Calculations on a sheet of HfSnPtS6 with N12 yield a computed maximum bandgap in the neighbourhood of the Fermi energy of 1.650 eV and a computed HOMO-LUMO gap of 1.650 eV.

With DFT (r2SCAN), we obtain for Ge_Al (site 1 of 2) in Al₂InP₃ in R3 (1 out of 16) a computed maximum bandgap in the neighbourhood of the Fermi energy of 1.321 eV and a computed HOMO-LUMO gap of 0.121 eV.

Calculations on Cs₅HF₄ in I4/m with hybrid DFT (HSE06) yield a computed maximum bandgap in the neighbourhood of the Fermi energy of 4.388 eV and a computed HOMO-LUMO gap of 4.388 eV.

With HISS, we obtain for V_Co⁰ in a sheet of CoTeI (36-atom simulation cell) (remark: doubtful: the cells may be in different spin or electronic states, so their differences needn't come from the stated change) a computed maximum bandgap in the neighbourhood of the Fermi energy of 0.677 eV, a computed HOMO-LUMO gap of 0.677 eV and a largest on-site spin moment of 0.974 μB.